Simulation summary

Formula; Space group; System; Functional; Remark; Formation energy E_f [eV]
tetragonal Ag2HgBr4; I-42m, tetragonal; neutral antisite Br on the Hg sublattice (Br_Hg), 35 atoms per supercell, pure elements as reference; r2SCAN+D4; doubtful: it includes the strain energy of another functional's geometry; 1.88
YMn2Ga2C; P4/mmm; neutral Mn vacancy, 24-atom cell, from the pure elements; DFT-PBEsol; doubtful; 2.18
orthorhombic Co7Ge; Pmm2, orthorhombic; neutral vacancy on the Co sublattice (V_Co) (site 1 of 5), supercell size: 32 atoms, chemical potential limit: Ge-rich; SOGGA; doubtful: it includes the strain energy of another functional's geometry; 2.32
MgLuAlO4; R3m; neutral Mg-on-Al antisite, 28-atom cell, from the pure elements; WC; doubtful: it includes the strain energy of another functional's geometry; 2.76
tetragonal W3Mo3RhPt; P-4m2, tetragonal; neutral antisite Rh on the Pt sublattice (Rh_Pt), 32 atoms per supercell, pure elements as reference; DFT (r2SCAN); -; 0.70
tetragonal Ba4Nb3O10; I4/mmm, tetragonal; neutral vacancy on the Ba sublattice (V_Ba) (12-fold site), 34 atoms per supercell, pure elements as reference; DFT-PBEsol; -; 2.88
rhombohedral Ga6Al2P5Sb3; R3m, rhombohedral; neutral antisite Ga on the Al sublattice (Ga_Al) (site 2 of 2), 48 atoms per supercell, pure elements as reference; r2SCAN+D4+SOC; doubtful: it includes the strain energy of another functional's geometry; 0.10
monoclinic Co2PtNi3; C2/m, monoclinic; neutral vacancy on the Co sublattice (V_Co) (next to 6 Co and 6 Ni), 36 atoms per supercell, pure elements as reference; MACE-MPA-0 (machine-learned potential); -; 1.42